Computed values

tetragonal LaIr₂Zn₉ (I4₁/amd) / r2SCAN / resistivity times mean free path along worst axis: 20.6 ×10⁻¹⁶ Ω m²
tetragonal LaCoRhGe₂ (I4̄m2) / r2SCAN / resistivity times mean free path along worst axis: 19.3 ×10⁻¹⁶ Ω m²
SrIn2GeSi (P3m1) / r2SCAN / resistivity times mean free path along worst axis: 164 ×10⁻¹⁶ Ω m²
orthorhombic La₂Au₉Zn₃ (C222) / r2SCAN / resistivity times mean free path along worst axis: 21.1 ×10⁻¹⁶ Ω m²
orthorhombic Mg₂Ga₃Al₃ (Pmmm) / r2SCAN / resistivity times mean free path along worst axis: 7.71 ×10⁻¹⁶ Ω m²
orthorhombic Pd₂Au₅Al (Pbam) / r2SCAN / resistivity times mean free path along worst axis: 18.9 ×10⁻¹⁶ Ω m²
tetragonal NdCo₉Si₂ (I4₁/amd) / r2SCAN / resistivity times mean free path along worst axis: 23.6 ×10⁻¹⁶ Ω m² / spin polarisation of current: 66 %
orthorhombic BaMgPdZn₂ (Imm2) / r2SCAN / resistivity times mean free path along worst axis: 19.9 ×10⁻¹⁶ Ω m²
orthorhombic PrNi (Cmcm) / r2SCAN / resistivity times mean free path along worst axis: 23.1 ×10⁻¹⁶ Ω m²
monoclinic Y₂CuAl₂ (C2/m) / r2SCAN / resistivity times mean free path along worst axis: 36.0 ×10⁻¹⁶ Ω m²
La8CoNiIr2 (Cmmm) / r2SCAN / resistivity times mean free path along worst axis: 34.8 ×10⁻¹⁶ Ω m²
rhombohedral Ca₄Te₃ (R3̄m) / r²SCAN+rVV10 / resistivity times mean free path along worst axis: 411 ×10⁻¹⁶ Ω m²
Y6Pd5Au (Immm) / r2SCAN / resistivity times mean free path along worst axis: 11.3 ×10⁻¹⁶ Ω m²
monoclinic RhPt₃Sb₄ (P2/m) / r2SCAN / resistivity times mean free path along worst axis: 14.3 ×10⁻¹⁶ Ω m²
W2Cr3Si (R-3m) / r2SCAN / resistivity times mean free path along worst axis: 14.2 ×10⁻¹⁶ Ω m² / spin polarisation of current: 0.0 %
orthorhombic CaAu₂Ga₅ (Immm) / r2SCAN / resistivity times mean free path along worst axis: 17.5 ×10⁻¹⁶ Ω m²